## TiRhGe in P6̄2m
r²SCAN results
field gradient Vzz (Ti): 0.54 ×10²¹ V/m²
field gradient's asymmetry (Ti): 0.36
quadrupole coupling size (Ti): 3.24 MHz
highest NQR line (Ti): 0.685 MHz
field gradient Vzz (Rh): -1.36 ×10²¹ V/m²
field gradient's asymmetry (Rh): 0.54

## CoGeAsO6 in C2/c
r2SCAN+U results
mean Bader basin volume (Co): 8.0 Å³
mean Bader basin volume (Ge): 5.9 Å³
mean Bader basin volume (As): 5.7 Å³
mean Bader basin volume (O): 11.1 Å³

## Mn₃FeGe₂ in Ibam
r²SCAN results
bulk modulus: 94 GPa

## C₁₉H₁₅NO₂S in P1̄
r2SCAN+rVV10 results
hole mass (along a): 1.5 m_e